First-principles data

With r2SCAN, we obtain for Rh2SiAs in Pmc2_1 a mean interband ε2 from 800 to 2500 nm of 9.1.

Calculations on yttrium iridium germanide (Y2Ir3Ge) in P6_3/mmc with r2SCAN yield a mean interband ε2 from 800 to 2500 nm of 39.

With r2SCAN, we obtain for tantalum nickel silicide (Ta4NiSi) in P4/mcc a mean interband ε2 from 800 to 2500 nm of 40.

Calculations on titanium gallium carbide (Ti3GaC2) in P6_3/mmc with r2SCAN yield a mean interband ε2 from 800 to 2500 nm of 25.

Calculations on SrMgAuSn2 intermetallic in I-4m2 with r2SCAN yield a mean interband ε2 from 800 to 2500 nm of 15.

Calculations on W5Cr intermetallic in Cmmm with r2SCAN yield a mean interband ε2 from 800 to 2500 nm of 44.

With r2SCAN, we obtain for HfAgAu intermetallic in I4mm a mean interband ε2 from 800 to 2500 nm of 23.

With r2SCAN, we obtain for NiPd2Cu intermetallic in P4/mmm a mean interband ε2 from 800 to 2500 nm of 42.